DFT results

Compound & Space group & Functional & Computed band-gap energy [eV] \\
\hline
LiSrSb & Pnma & HSE06 & 1.16 \\
WSc6O12 & No. 148 & r2SCAN & 3.63 \\